DFT results

With r2SCAN, we obtain for the (001) surface of OsAl2 (I4/mmm) a work function of 3.06 eV.